the aqueous equilibrium [Ga(H2O)6]³⁺ + C2H2N3⁻ ⇌ [Ga(C2H3N3)(OH)(H2O)4]²⁺ + H2O, ligand, in any protonation state: 1,2,3-triazole
functional: ωB97M-V/SMD//B3LYP-D4 with 12 explicit outer waters plus a DLPNO-CCSD(T) correction found without them
remark: the same calculation in ωB97M-V/SMD missed its lab check; the method's mean absolute error on like measurements is 2.3 log units
lg K for complex formation at 25 °C: 7.9

aqueous complexation reaction [In(H2O)6]³⁺ + H2PO4⁻ = [In(H2PO4)(H2O)5]²⁺ + H2O, ligand, in any protonation state: phosphate
functional: ωB97M-V/SMD//B3LYP-D4 with no outer waters
remark: this method missed its lab check; the method's mean absolute error on like measurements is 8.1 log units
lg K for complex formation at 25 °C: 9.4
standard free energy of reaction (ΔG°_r, 25 °C): -53.9 kJ/mol

solution-phase binding step F⁻ + [GeF5(H2O)]⁻ ⇄ [GeF6]²⁻ + H2O (solvent: water)
functional: DLPNO-CCSD(T)/CBS//B3LYP-D4 plus ωB97M-V/SMD solvation with no outer waters
remark: the same calculation in ωB97M-V/SMD missed its lab check; the method's mean absolute error on like measurements is 9.5 log units
lg K for complex formation at 25 °C: 17.2

the aqueous equilibrium [Au(H2O)2]⁺ + C6H4N3⁻ ⇌ [Au(C6H4N3)(H2O)] + H2O, ligand, in any protonation state: benzotriazole
functional: ωB97M-V/SMD//B3LYP-D4 with 12 explicit outer waters plus a DLPNO-CCSD(T) correction found without them
remark: the same calculation in ωB97M-V/SMD missed its lab check; the method's mean absolute error on like measurements is 2.3 log units
lg K for complex formation at 25 °C: 15.5

solution-phase binding step Cl⁻ + [TiCl5(H2O)]⁻ ⇄ [TiCl6]²⁻ + H2O (solvent: water)
functional: PBE0-D3(BJ)/SMD//B3LYP-D4 with 12 explicit outer waters
remark: the same calculation in ωB97M-V/SMD missed its lab check; the method's mean absolute error on like measurements is 2.2 log units
lg K for complex formation at 25 °C: -5.1

[Fe(H2O)6]³⁺(aq) + C2H7NO(aq) ⇌ [Fe(C2H7NO)(H2O)5]³⁺(aq) + H2O, ligand, in any protonation state: ethanolamine
functional: ωB97M-V/C-PCM//B3LYP-D4 with no outer waters
remark: the same calculation in ωB97M-V/SMD missed its lab check
lg K for complex formation at 25 °C: 17.3

aqueous equilibrium [In(H2O)6]³⁺ + P2O7⁴⁻ ⇌ [In(HP2O7)(OH)(H2O)3]⁻ + 2 H2O, ligand, in any protonation state: pyrophosphate
functional: ωB97M-V/C-PCM//B3LYP-D4 with no outer waters
remark: the same calculation in ωB97M-V/SMD missed its lab check
lg K for complex formation at 25 °C: 71.8

the aqueous equilibrium [Ga(H2O)6]³⁺ + CO3²⁻ ⇌ [Ga(HCO3)(OH)(H2O)4]⁺ + H2O, ligand, in any protonation state: carbonate
functional: PBE0-D3(BJ)/SMD//B3LYP-D4 with no outer waters
remark: the same calculation in ωB97M-V/SMD missed its lab check; the method's mean absolute error on like measurements is 8.8 log units
lg K for complex formation at 25 °C: 31.0